Simulation summary

Formula	Symmetry	Theory	Conduction-band effective mass [m₀]
ordered SrHf0.5Ti0.5O3	Amm2	LDA	1.77